When rhombohedral K2SSc2Se3 [R3m] is calculated with perturbation theory for the dielectric response (r²SCAN), the optical dielectric constant entering the Fröhlich polaron model is 5.69.